Relaxed structures from a DFT study of the ligand transfer F* + SiCl(CH3)3 → Cl* + SiF(CH3)3, which hands Cl to a top Al atom (originally bonded to 6 F) on α-AlF3(01-12) at its sixfold site

They can include metastable forms and reference structures, such as a clean host or a free molecule. Learned potentials proposed many of the starting structures, and made any amorphous part.

A slab (Al48C3ClF144H9Si), relaxed in r2SCAN+rVV10 with the first 56 atoms held:
206
Lattice="13.872 0 0 0.5614 13.8607 0 0 0 27.5" pbc="T T F"
F 6.68 0.451 6
F 13.616 0.451 6.001
F 3.353 3.916 6
F 10.285 3.914 6.001
F 6.958 7.379 6.001
F 13.898 7.383 6
F 3.633 10.847 6
F 10.57 10.849 6
F 1.965 0.369 7.363
F 8.901 0.369 7.363
F 3.991 1.794 7.396
F 10.927 1.794 7.397
F 5.574 3.834 7.363
F 12.509 3.834 7.362
F 0.663 5.26 7.395
F 7.6 5.259 7.396
F 2.246 7.3 7.363
F 9.181 7.299 7.362
F 4.272 8.725 7.396
F 11.207 8.725 7.395
F 5.854 10.765 7.363
F 12.791 10.765 7.363
F 0.944 12.19 7.396
F 7.88 12.19 7.396
Al 0.153 0.141 7.579
Al 7.089 0.141 7.579
Al 3.762 3.606 7.579
Al 10.697 3.606 7.58
Al 0.434 7.072 7.579
Al 7.37 7.071 7.579
Al 4.042 10.536 7.579
Al 10.978 10.537 7.579
Al 3.605 0.18 7.966
Al 10.541 0.18 7.967
Al 0.277 3.646 7.966
Al 7.214 3.645 7.967
Al 3.886 7.111 7.966
Al 10.822 7.111 7.965
Al 0.559 10.576 7.966
Al 7.494 10.576 7.966
F 6.93 1.913 8.076
F 13.866 1.913 8.076
F 2.002 3.298 8.083
F 8.938 3.297 8.086
F 3.603 5.378 8.076
F 10.539 5.378 8.075
F 5.611 6.763 8.085
F 12.546 6.763 8.082
F 7.211 8.843 8.075
F 14.147 8.843 8.077
F 2.283 10.227 8.084
F 9.219 10.228 8.083
F 3.883 12.308 8.076
F 10.819 12.308 8.077
F 5.891 13.693 8.084
F 12.827 13.693 8.084
F 4.145 3.337 9.416
F 0.816 6.804 9.42
F 7.747 6.805 9.423
F 4.421 10.27 9.424
F 11.358 10.266 9.418
F 1.094 13.731 9.423
F 8.028 13.732 9.421
F 11.057 3.359 9.462
F 3.292 0.603 9.615
F 10.229 0.6 9.616
F 6.918 4.076 9.616
F 13.836 4.07 9.613
F 3.572 7.538 9.615
F 10.508 7.517 9.617
F 7.178 11.001 9.614
F 14.119 11.002 9.615
F 5.457 0.596 10.875
F 12.395 0.591 10.882
F 0.678 2.01 10.873
F 7.605 2.016 10.877
F 2.133 4.062 10.86
F 9.075 4.069 10.942
F 4.278 5.485 10.874
F 11.21 5.473 10.945
F 5.736 7.531 10.876
F 12.674 7.525 10.868
F 0.95 8.948 10.877
F 7.882 8.948 10.877
F 2.412 10.994 10.88
F 9.344 10.994 10.872
F 4.557 12.411 10.885
F 11.494 12.406 10.872
Al 0.274 0.277 11.14
Al 7.211 0.277 11.135
Al 3.882 3.743 11.128
Al 0.552 7.206 11.135
Al 7.488 7.208 11.138
Al 4.162 10.672 11.14
Al 11.098 10.67 11.131
Al 10.824 3.733 11.226
Al 3.743 0.281 11.35
Al 0.42 3.741 11.344
Al 7.356 3.747 11.349
Al 4.023 7.211 11.35
Al 0.697 10.675 11.35
Al 7.632 10.676 11.348
Al 10.681 0.272 11.353
Al 10.96 7.208 11.353
F 3.497 2.044 11.611
F 10.428 2.021 11.631
F 5.598 3.421 11.597
F 12.554 3.4 11.617
F 7.096 5.512 11.618
F 14.044 5.507 11.61
F 2.271 6.889 11.611
F 9.202 6.895 11.618
F 3.775 8.975 11.616
F 10.708 8.975 11.599
F 12.816 10.35 11.61
F 5.878 10.352 11.612
F 7.38 12.438 11.613
F 14.322 12.438 11.617
F 2.553 13.815 11.614
F 9.485 13.807 11.609
F 6.896 0.74 12.87
F 13.842 0.744 12.881
F 3.571 4.213 12.857
F 7.172 7.683 12.872
F 14.121 7.685 12.868
F 3.859 11.134 12.881
F 10.786 11.131 12.865
F 10.573 4.127 12.988
F 4.131 0.007 13.071
F 0.831 3.457 13.054
F 7.728 3.464 13.064
F 4.409 6.944 13.073
F 11.364 6.976 13.064
F 1.094 10.409 13.07
F 8.015 10.401 13.069
F 11.632 13.835 13.068
F 0.96 5.615 14.343
F 2.12 0.639 14.431
F 9.046 0.628 14.416
F 4.291 2.139 14.404
F 11.187 2.094 14.42
F 5.724 4.113 14.354
F 12.704 4.106 14.418
F 7.875 5.623 14.421
F 2.404 7.57 14.445
F 9.33 7.606 14.413
F 4.543 9.074 14.437
F 11.504 9.078 14.403
F 6.007 11.03 14.438
F 12.949 11.036 14.406
F 1.221 12.546 14.427
F 8.155 12.533 14.404
Al 0.373 0.427 14.532
Al 7.308 0.411 14.516
Al 3.991 3.877 14.498
Al 0.659 7.343 14.513
Al 7.594 7.359 14.514
Al 4.263 10.813 14.531
Al 11.205 10.804 14.509
Al 10.957 3.846 14.738
Al 3.887 0.4 14.91
Al 10.815 0.381 14.906
Al 0.577 3.877 14.884
Al 7.471 3.864 14.873
Al 4.167 7.319 14.92
Al 11.104 7.337 14.891
Al 0.833 10.795 14.909
Al 7.778 10.793 14.912
F 5.685 0.075 15.094
F 12.623 0.091 15.113
F 0.254 2.073 15.145
F 7.161 2.056 15.124
F 2.375 3.532 15.056
F 9.231 3.557 15.103
F 3.864 5.516 15.124
F 10.745 5.585 15.068
F 5.969 7.024 15.093
F 12.911 7.011 15.097
F 0.527 8.992 15.118
F 7.452 8.998 15.139
F 2.635 10.492 15.104
F 9.577 10.471 15.083
F 11.07 12.438 15.115
F 4.135 12.46 15.134
F 10.485 0.691 16.511
F 3.614 0.825 16.495
F 7.101 4.268 16.457
F 0.426 4.357 16.471
F 3.898 7.709 16.515
F 10.836 7.776 16.48
F 0.536 11.197 16.496
F 7.514 11.215 16.499
Cl 11.534 3.528 17.027
H 8.709 5.516 17.47
H 8.214 2.545 17.708
H 10.142 6.287 18.194
C 9.372 5.528 18.335
H 9.39 1.495 18.53
C 8.878 2.456 18.567
Si 10.082 3.852 18.627
H 8.764 5.806 19.201
H 8.258 2.495 19.467
H 11.988 4.547 20.031
C 11.221 3.774 20.085
H 11.714 2.803 20.153
H 10.648 3.926 21.003

A slab (Al48C3ClF144H9Si), relaxed in r2SCAN+rVV10 with the first 56 atoms held:
206
Lattice="13.872 0 0 0.5614 13.8607 0 0 0 27.5" pbc="T T F"
F 6.68 0.451 6
F 13.616 0.451 6.001
F 3.353 3.916 6
F 10.285 3.914 6.001
F 6.958 7.379 6.001
F 13.898 7.383 6
F 3.633 10.847 6
F 10.57 10.849 6
F 1.965 0.369 7.363
F 8.901 0.369 7.363
F 3.991 1.794 7.396
F 10.927 1.794 7.397
F 5.574 3.834 7.363
F 12.509 3.834 7.362
F 0.663 5.26 7.395
F 7.6 5.259 7.396
F 2.246 7.3 7.363
F 9.181 7.299 7.362
F 4.272 8.725 7.396
F 11.207 8.725 7.395
F 5.854 10.765 7.363
F 12.791 10.765 7.363
F 0.944 12.19 7.396
F 7.88 12.19 7.396
Al 0.153 0.141 7.579
Al 7.089 0.141 7.579
Al 3.762 3.606 7.579
Al 10.697 3.606 7.58
Al 0.434 7.072 7.579
Al 7.37 7.071 7.579
Al 4.042 10.536 7.579
Al 10.978 10.537 7.579
Al 3.605 0.18 7.966
Al 10.541 0.18 7.967
Al 0.277 3.646 7.966
Al 7.214 3.645 7.967
Al 3.886 7.111 7.966
Al 10.822 7.111 7.965
Al 0.559 10.576 7.966
Al 7.494 10.576 7.966
F 6.93 1.913 8.076
F 13.866 1.913 8.076
F 2.002 3.298 8.083
F 8.938 3.297 8.086
F 3.603 5.378 8.076
F 10.539 5.378 8.075
F 5.611 6.763 8.085
F 12.546 6.763 8.082
F 7.211 8.843 8.075
F 14.147 8.843 8.077
F 2.283 10.227 8.084
F 9.219 10.228 8.083
F 3.883 12.308 8.076
F 10.819 12.308 8.077
F 5.891 13.693 8.084
F 12.827 13.693 8.084
F 4.143 3.338 9.418
F 0.816 6.803 9.419
F 7.748 6.806 9.423
F 4.421 10.27 9.424
F 11.359 10.264 9.416
F 1.095 13.732 9.423
F 8.028 13.734 9.422
F 11.056 3.358 9.462
F 3.291 0.604 9.615
F 10.229 0.603 9.615
F 6.923 4.072 9.619
F 13.841 4.069 9.614
F 3.57 7.538 9.614
F 10.504 7.521 9.614
F 7.177 10.998 9.614
F 14.118 11.002 9.615
F 5.456 0.596 10.875
F 12.397 0.593 10.877
F 0.681 2.011 10.877
F 7.606 2.015 10.884
F 2.134 4.065 10.868
F 4.276 5.485 10.875
F 11.209 5.473 10.932
F 5.735 7.532 10.873
F 12.673 7.524 10.863
F 0.948 8.947 10.877
F 7.881 8.947 10.881
F 2.411 10.994 10.88
F 9.343 10.99 10.869
F 4.557 12.412 10.882
F 11.494 12.406 10.866
F 9.075 4.067 10.955
Al 0.274 0.277 11.14
Al 7.211 0.276 11.137
Al 3.882 3.743 11.132
Al 0.551 7.205 11.132
Al 7.486 7.207 11.138
Al 4.162 10.673 11.14
Al 11.098 10.67 11.128
Al 10.827 3.734 11.226
Al 3.743 0.281 11.349
Al 10.682 0.273 11.349
Al 0.423 3.742 11.348
Al 4.023 7.212 11.347
Al 10.958 7.206 11.344
Al 7.632 10.676 11.349
Al 7.354 3.746 11.358
Al 0.697 10.676 11.35
F 3.494 2.045 11.612
F 10.431 2.023 11.634
F 5.596 3.421 11.598
F 12.557 3.4 11.616
F 7.093 5.513 11.616
F 14.044 5.508 11.612
F 2.27 6.89 11.611
F 9.201 6.894 11.616
F 3.774 8.975 11.616
F 10.71 8.972 11.6
F 5.878 10.352 11.614
F 12.815 10.351 11.61
F 7.382 12.437 11.613
F 14.321 12.438 11.618
F 2.552 13.814 11.614
F 9.487 13.806 11.607
F 6.893 0.733 12.872
F 13.839 0.743 12.881
F 3.582 4.212 12.866
F 7.17 7.677 12.873
F 14.113 7.684 12.865
F 3.86 11.138 12.879
F 10.784 11.135 12.858
F 10.593 4.142 12.987
F 4.128 0.007 13.069
F 0.834 3.465 13.061
F 7.701 3.47 13.076
F 4.416 6.941 13.067
F 11.362 6.956 13.055
F 1.09 10.406 13.071
F 8.017 10.403 13.072
F 11.642 13.833 13.061
F 2.116 0.636 14.431
F 9.049 0.629 14.379
F 4.28 2.14 14.401
F 11.204 2.095 14.42
F 5.723 4.108 14.424
F 12.71 4.118 14.419
F 0.963 5.619 14.373
F 7.863 5.619 14.439
F 2.405 7.58 14.408
F 9.328 7.589 14.403
F 4.546 9.076 14.418
F 11.5 9.074 14.36
F 6.01 11.028 14.444
F 12.948 11.025 14.418
F 1.216 12.543 14.423
F 8.159 12.531 14.424
Al 0.369 0.424 14.532
Al 7.312 0.41 14.518
Al 3.988 3.879 14.512
Al 0.663 7.348 14.506
Al 7.586 7.351 14.516
Al 4.265 10.814 14.528
Al 11.203 10.801 14.5
Al 10.968 3.848 14.736
Al 3.885 0.4 14.908
Al 10.809 0.378 14.894
Al 0.573 3.874 14.896
Al 7.484 3.855 14.908
Al 4.16 7.328 14.908
Al 11.102 7.342 14.861
Al 0.837 10.794 14.911
Al 7.781 10.788 14.918
F 5.682 0.077 15.089
F 12.619 0.087 15.115
F 7.171 2.047 15.135
F 0.251 2.071 15.145
F 2.371 3.538 15.075
F 9.244 3.554 15.058
F 3.849 5.527 15.121
F 10.767 5.586 15.101
F 5.958 7.03 15.099
F 12.91 7.02 15.087
F 0.532 8.99 15.127
F 7.461 8.99 15.139
F 2.638 10.49 15.101
F 9.581 10.461 15.084
F 11.066 12.434 15.098
F 4.134 12.46 15.132
F 10.844 7.81 16.449
F 10.454 0.676 16.492
F 3.609 0.823 16.494
F 7.173 4.249 16.5
F 0.404 4.341 16.489
F 3.867 7.736 16.494
F 0.546 11.197 16.499
F 7.513 11.196 16.508
Cl 11.417 3.381 17.033
H 9.493 6.268 17.485
H 12.536 6.602 17.662
H 8.686 4.856 18.208
C 9.468 5.602 18.347
Si 11.123 4.84 18.631
H 13.502 5.461 18.618
C 12.556 6 18.569
H 9.214 6.212 19.22
H 12.49 6.684 19.42
H 10.363 2.967 20.047
C 11.167 3.703 20.092
H 12.118 3.173 20.156
H 11.043 4.286 21.008

A slab (Al48C3ClF144H9Si), relaxed in r2SCAN+rVV10 with the first 56 atoms held:
206
Lattice="13.872 0 0 0.5614 13.8607 0 0 0 27.5" pbc="T T F"
F 6.68 0.451 6
F 13.616 0.451 6.001
F 3.353 3.916 6
F 10.285 3.914 6.001
F 6.958 7.379 6.001
F 13.898 7.383 6
F 3.633 10.847 6
F 10.57 10.849 6
F 1.965 0.369 7.363
F 8.901 0.369 7.363
F 3.991 1.794 7.396
F 10.927 1.794 7.397
F 5.574 3.834 7.363
F 12.509 3.834 7.362
F 0.663 5.26 7.395
F 7.6 5.259 7.396
F 2.246 7.3 7.363
F 9.181 7.299 7.362
F 4.272 8.725 7.396
F 11.207 8.725 7.395
F 5.854 10.765 7.363
F 12.791 10.765 7.363
F 0.944 12.19 7.396
F 7.88 12.19 7.396
Al 0.153 0.141 7.579
Al 7.089 0.141 7.579
Al 3.762 3.606 7.579
Al 10.697 3.606 7.58
Al 0.434 7.072 7.579
Al 7.37 7.071 7.579
Al 4.042 10.536 7.579
Al 10.978 10.537 7.579
Al 3.605 0.18 7.966
Al 10.541 0.18 7.967
Al 0.277 3.646 7.966
Al 7.214 3.645 7.967
Al 3.886 7.111 7.966
Al 10.822 7.111 7.965
Al 0.559 10.576 7.966
Al 7.494 10.576 7.966
F 6.93 1.913 8.076
F 13.866 1.913 8.076
F 2.002 3.298 8.083
F 8.938 3.297 8.086
F 3.603 5.378 8.076
F 10.539 5.378 8.075
F 5.611 6.763 8.085
F 12.546 6.763 8.082
F 7.211 8.843 8.075
F 14.147 8.843 8.077
F 2.283 10.227 8.084
F 9.219 10.228 8.083
F 3.883 12.308 8.076
F 10.819 12.308 8.077
F 5.891 13.693 8.084
F 12.827 13.693 8.084
F 4.145 3.337 9.417
F 0.815 6.804 9.42
F 7.747 6.805 9.423
F 4.421 10.27 9.424
F 11.358 10.265 9.418
F 1.094 13.731 9.423
F 8.028 13.732 9.421
F 11.057 3.359 9.461
F 3.291 0.603 9.615
F 10.229 0.599 9.616
F 6.919 4.075 9.617
F 13.838 4.07 9.613
F 3.572 7.538 9.614
F 10.507 7.517 9.617
F 7.178 11 9.614
F 14.118 11.002 9.615
F 5.457 0.596 10.875
F 12.396 0.59 10.881
F 0.679 2.01 10.873
F 7.606 2.015 10.879
F 2.133 4.063 10.863
F 9.075 4.068 10.943
F 4.277 5.484 10.874
F 11.21 5.473 10.945
F 5.735 7.53 10.877
F 12.673 7.525 10.867
F 0.949 8.947 10.876
F 7.88 8.947 10.879
F 2.411 10.994 10.878
F 9.343 10.993 10.873
F 4.557 12.412 10.884
F 11.494 12.405 10.872
Al 0.274 0.277 11.14
Al 7.211 0.276 11.135
Al 3.882 3.743 11.129
Al 0.551 7.205 11.135
Al 7.488 7.207 11.139
Al 4.162 10.672 11.14
Al 11.097 10.669 11.132
Al 10.825 3.732 11.225
Al 0.421 3.741 11.345
Al 7.356 3.746 11.35
Al 4.023 7.211 11.35
Al 0.697 10.675 11.349
Al 7.631 10.675 11.348
Al 3.744 0.281 11.35
Al 10.681 0.271 11.352
Al 10.96 7.207 11.353
F 3.497 2.045 11.612
F 10.428 2.021 11.63
F 5.599 3.421 11.598
F 12.555 3.399 11.616
F 7.096 5.511 11.618
F 14.044 5.506 11.61
F 2.27 6.889 11.611
F 9.201 6.895 11.618
F 3.775 8.975 11.617
F 10.707 8.975 11.6
F 12.815 10.349 11.609
F 5.878 10.352 11.613
F 7.38 12.437 11.613
F 14.322 12.438 11.617
F 2.553 13.815 11.615
F 9.485 13.806 11.609
F 6.897 0.739 12.87
F 13.842 0.744 12.88
F 3.576 4.213 12.86
F 7.172 7.678 12.874
F 14.118 7.685 12.867
F 3.856 11.137 12.879
F 10.786 11.129 12.866
F 10.575 4.126 12.986
F 4.132 0.009 13.071
F 0.832 3.457 13.054
F 7.724 3.466 13.066
F 4.411 6.94 13.072
F 11.362 6.978 13.065
F 1.093 10.407 13.068
F 8.015 10.398 13.069
F 11.632 13.832 13.067
F 0.958 5.616 14.346
F 2.122 0.64 14.429
F 9.046 0.624 14.417
F 4.293 2.142 14.41
F 11.191 2.092 14.416
F 5.726 4.116 14.372
F 12.705 4.106 14.416
F 7.874 5.621 14.432
F 2.402 7.57 14.432
F 9.328 7.605 14.414
F 4.543 9.075 14.424
F 11.502 9.077 14.412
F 6.006 11.029 14.433
F 12.948 11.034 14.403
F 1.223 12.546 14.421
F 8.153 12.53 14.404
Al 0.374 0.426 14.53
Al 7.308 0.408 14.516
Al 3.992 3.88 14.503
Al 0.657 7.344 14.512
Al 7.591 7.358 14.517
Al 4.262 10.813 14.528
Al 11.204 10.805 14.511
Al 10.959 3.843 14.735
Al 3.886 0.4 14.912
Al 10.818 0.38 14.905
Al 0.577 3.877 14.885
Al 7.477 3.859 14.877
Al 4.163 7.324 14.916
Al 11.101 7.334 14.892
Al 0.833 10.795 14.907
Al 7.775 10.791 14.911
F 5.684 0.075 15.096
F 12.625 0.088 15.111
F 0.255 2.072 15.143
F 7.162 2.053 15.122
F 2.375 3.535 15.059
F 9.236 3.549 15.096
F 3.862 5.52 15.129
F 10.742 5.581 15.063
F 5.965 7.026 15.097
F 12.909 7.012 15.095
F 0.527 8.992 15.12
F 7.451 8.996 15.14
F 2.634 10.491 15.102
F 9.574 10.473 15.084
F 11.072 12.438 15.119
F 4.134 12.46 15.133
F 10.494 0.696 16.509
F 3.609 0.821 16.497
F 7.127 4.251 16.468
F 0.421 4.355 16.472
F 3.884 7.733 16.504
F 10.833 7.761 16.484
F 0.536 11.202 16.492
F 7.503 11.209 16.498
Cl 11.538 3.531 17.025
H 8.733 5.521 17.488
H 8.193 2.561 17.73
H 10.161 6.276 18.235
C 9.387 5.518 18.36
H 9.396 1.485 18.478
C 8.884 2.443 18.564
Si 10.091 3.836 18.633
H 8.774 5.787 19.225
H 8.296 2.449 19.486
H 12.008 4.503 20.039
H 11.72 2.759 20.142
C 11.235 3.735 20.086
H 10.665 3.881 21.007

A slab (Al48C3ClF144H9Si), relaxed in r2SCAN+rVV10 with the first 56 atoms held:
206
Lattice="13.872 0 0 0.5614 13.8607 0 0 0 27.5" pbc="T T F"
F 6.68 0.451 6
F 13.616 0.451 6.001
F 3.353 3.916 6
F 10.285 3.914 6.001
F 6.958 7.379 6.001
F 13.898 7.383 6
F 3.633 10.847 6
F 10.57 10.849 6
F 1.965 0.369 7.363
F 8.901 0.369 7.363
F 3.991 1.794 7.396
F 10.927 1.794 7.397
F 5.574 3.834 7.363
F 12.509 3.834 7.362
F 0.663 5.26 7.395
F 7.6 5.259 7.396
F 2.246 7.3 7.363
F 9.181 7.299 7.362
F 4.272 8.725 7.396
F 11.207 8.725 7.395
F 5.854 10.765 7.363
F 12.791 10.765 7.363
F 0.944 12.19 7.396
F 7.88 12.19 7.396
Al 0.153 0.141 7.579
Al 7.089 0.141 7.579
Al 3.762 3.606 7.579
Al 10.697 3.606 7.58
Al 0.434 7.072 7.579
Al 7.37 7.071 7.579
Al 4.042 10.536 7.579
Al 10.978 10.537 7.579
Al 3.605 0.18 7.966
Al 10.541 0.18 7.967
Al 0.277 3.646 7.966
Al 7.214 3.645 7.967
Al 3.886 7.111 7.966
Al 10.822 7.111 7.965
Al 0.559 10.576 7.966
Al 7.494 10.576 7.966
F 6.93 1.913 8.076
F 13.866 1.913 8.076
F 2.002 3.298 8.083
F 8.938 3.297 8.086
F 3.603 5.378 8.076
F 10.539 5.378 8.075
F 5.611 6.763 8.085
F 12.546 6.763 8.082
F 7.211 8.843 8.075
F 14.147 8.843 8.077
F 2.283 10.227 8.084
F 9.219 10.228 8.083
F 3.883 12.308 8.076
F 10.819 12.308 8.077
F 5.891 13.693 8.084
F 12.827 13.693 8.084
F 4.143 3.338 9.421
F 11.074 3.341 9.424
F 0.812 6.798 9.418
F 7.748 6.805 9.424
F 4.425 10.265 9.42
F 11.355 10.269 9.422
F 8.033 13.734 9.42
F 1.075 13.751 9.458
F 3.3 0.606 9.614
F 10.248 0.605 9.62
F 6.898 4.072 9.615
F 13.834 4.057 9.616
F 3.574 7.535 9.616
F 10.506 7.534 9.614
F 7.18 11 9.615
F 14.114 10.999 9.612
F 5.466 0.602 10.871
F 12.401 0.599 10.948
F 0.667 2.008 10.926
F 7.605 2.019 10.879
F 2.13 4.059 10.865
F 9.062 4.067 10.873
F 4.275 5.481 10.882
F 11.207 5.483 10.885
F 5.737 7.528 10.88
F 12.67 7.526 10.876
F 0.947 8.939 10.86
F 7.883 8.948 10.881
F 2.414 10.985 10.868
F 9.346 10.994 10.876
F 4.572 12.407 10.873
F 11.496 12.412 10.887
Al 7.213 0.278 11.136
Al 3.878 3.739 11.136
Al 10.814 3.742 11.141
Al 0.552 7.204 11.132
Al 7.489 7.209 11.139
Al 4.164 10.672 11.134
Al 11.099 10.673 11.137
Al 0.283 0.268 11.217
Al 3.753 0.276 11.347
Al 0.415 3.74 11.348
Al 7.351 3.748 11.348
Al 0.698 10.666 11.34
Al 7.632 10.678 11.349
Al 10.683 0.282 11.361
Al 4.023 7.209 11.351
Al 10.958 7.211 11.35
F 3.501 2.041 11.617
F 10.421 2.047 11.616
F 5.597 3.424 11.612
F 12.529 3.427 11.613
F 7.101 5.511 11.616
F 14.037 5.508 11.602
F 2.27 6.886 11.61
F 9.204 6.889 11.613
F 3.777 8.973 11.616
F 10.707 8.974 11.613
F 5.88 10.35 11.613
F 12.814 10.341 11.607
F 7.383 12.441 11.614
F 14.323 12.415 11.626
F 2.577 13.794 11.612
F 9.487 13.816 11.603
F 6.919 0.746 12.876
F 3.567 4.211 12.872
F 10.492 4.206 12.877
F 7.183 7.677 12.878
F 14.12 7.674 12.866
F 3.853 11.141 12.871
F 10.784 11.136 12.873
F 0.036 0.68 12.967
F 1.097 10.347 13.049
F 4.185 0.004 13.058
F 11.022 0.011 13.085
F 0.825 3.496 13.057
F 7.742 3.478 13.067
F 4.413 6.935 13.072
F 11.34 6.939 13.072
F 8.02 10.403 13.069
F 1.239 12.48 14.34
F 2.175 0.657 14.353
F 4.284 2.159 14.426
F 5.724 4.12 14.4
F 12.657 4.122 14.355
F 0.941 5.608 14.37
F 7.871 5.615 14.412
F 2.4 7.559 14.425
F 9.333 7.564 14.437
F 4.55 9.074 14.402
F 11.476 9.072 14.413
F 6.006 11.03 14.422
F 12.942 11.017 14.393
F 8.155 12.539 14.401
Al 7.312 0.418 14.527
F 9.053 0.634 14.487
F 11.192 2.153 14.45
Al 3.982 3.891 14.518
Al 10.915 3.887 14.523
Al 0.656 7.344 14.514
Al 7.59 7.351 14.526
Al 4.263 10.812 14.516
Al 11.199 10.809 14.518
Al 0.442 0.366 14.702
Al 3.888 0.403 14.884
Al 10.834 0.389 14.926
Al 0.541 3.87 14.879
Al 7.483 3.87 14.904
Al 4.165 7.333 14.912
Al 11.101 7.327 14.915
Al 0.841 10.786 14.864
Al 7.773 10.797 14.907
F 5.689 0.089 15.1
F 12.596 0.066 15.055
F 0.228 2.111 15.075
F 7.171 2.071 15.12
F 2.35 3.569 15.097
F 9.282 3.571 15.101
F 3.857 5.532 15.14
F 10.796 5.528 15.139
F 5.964 7.026 15.101
F 12.9 7.025 15.079
F 0.531 8.987 15.12
F 7.462 8.997 15.132
F 2.644 10.474 15.103
F 9.569 10.483 15.092
F 11.072 12.441 15.148
F 4.136 12.458 15.126
F 0.858 0.06 16.458
F 3.63 0.803 16.488
F 10.58 0.785 16.528
F 7.178 4.283 16.487
F 10.828 7.748 16.501
F 3.88 7.762 16.494
F 0.534 11.175 16.462
F 7.486 11.221 16.491
Cl 14.007 4.463 16.914
H 2.399 11.461 17.965
H 3.683 12.703 18.041
H 12.336 0.173 18.18
Si 1.468 13.726 18.177
H 13.33 12.318 18.275
H 2.424 1.779 18.367
C 2.714 12.393 18.433
H 0.736 2.3 18.532
C 13.599 13.317 18.614
C 1.451 1.515 18.782
H 2.833 12.209 19.504
H 13.478 13.358 19.7
H 1.542 1.484 19.872
